Computed values

Within HSE06, Cu on Ga's site in zinc-blende GaP (space group F-43m) (charge 0, spin 1, about C3v symmetry, nucleus: Cu with 4 P at 2.27 to 2.32 Å, part of the defect and with the most spin) (remark: transition-metal guests' couplings missed their lab check; sensitive to the k-mesh; much of the isotropic part may be the PAW potential's error; rough, as it's sensitive to the k-mesh; the orbital term is left out, and may be large) is found to have a ⁶³Cu principal hyperfine coupling constant (smallest in magnitude) of -72.1 MHz, a principal copper-63 hyperfine component of intermediate magnitude of -72.1 MHz, a largest-magnitude principal value of the ⁶³Cu hyperfine tensor of -167 MHz and a ⁶³Cu Fermi contact term due to core polarisation of -38.4 MHz.